First-principles data

wurtzite-derived MgGeN₂
functional: PBE+D3
E_f: -0.62 eV atom⁻¹

BiSb₃S₆, nanosheet
functional: DFT-PBE
effective mass of electrons: 0.21 m0

Ga₂Al₂PSb₃ (space group No. 6), biaxially strained by +2.25% in the (001) plane
functional: PBE0
calculated direct gap Eg,dir: 0.976 eV

Co2Si-type Ni₂Ge, biaxially strained by +1% in the (100) plane
functional: PET-MAD-S 1.6 (machine-learned potential)
strain energy: 1.696 meV/atom
mean in-plane stress (negative in compression): 2.423 GPa